{"formula": "HgBeSe2", "sg": "I-42d", "xc": "r²SCAN", "thermal pressure at 300 K (a) [MPa/K]": 1.7, "thermal pressure at 300 K (b) [MPa/K]": 1.7, "thermal pressure at 300 K (c) [MPa/K]": 1.5}
{"formula": "ScFe6Ga6", "sg": "Immm", "xc": "r²SCAN", "thermal pressure at 300 K (a) [MPa/K]": 4.8, "thermal pressure at 300 K (b) [MPa/K]": 4.6, "thermal pressure at 300 K (c) [MPa/K]": 4.8}
{"formula": "cristobalite-type BAsO4", "sg": "I-4", "xc": "r²SCAN", "thermal pressure at 300 K (a) [MPa/K]": 0.85, "thermal pressure at 300 K (b) [MPa/K]": 0.85, "thermal pressure at 300 K (c) [MPa/K]": 0.74}
{"formula": "YNiSi3", "sg": "Cmmm", "xc": "r²SCAN", "thermal pressure at 300 K (a) [MPa/K]": 3.5, "thermal pressure at 300 K (b) [MPa/K]": 3.2, "thermal pressure at 300 K (c) [MPa/K]": 3.5}
{"formula": "1T-TiTe2", "sg": "P-3m1", "xc": "r2SCAN+rVV10", "thermal pressure at 300 K (a) [MPa/K]": 1.8, "thermal pressure at 300 K (b) [MPa/K]": 1.8, "thermal pressure at 300 K (c) [MPa/K]": 1.2}
{"formula": "indium sulfide", "sg": "I4_1/amd", "xc": "r²SCAN", "thermal pressure at 300 K (a) [MPa/K]": 1.6, "thermal pressure at 300 K (b) [MPa/K]": 1.6, "thermal pressure at 300 K (c) [MPa/K]": 1.5}
{"formula": "CaAl2Si2", "sg": "P-3m1", "xc": "r²SCAN", "thermal pressure at 300 K (a) [MPa/K]": 2.0, "thermal pressure at 300 K (b) [MPa/K]": 2.0, "thermal pressure at 300 K (c) [MPa/K]": 2.1}
{"formula": "cinnabar-type mercury selenide", "xc": "r2SCAN+rVV10", "thermal pressure at 300 K (a) [MPa/K]": 1.3, "thermal pressure at 300 K (b) [MPa/K]": 1.3, "thermal pressure at 300 K (c) [MPa/K]": 1.8}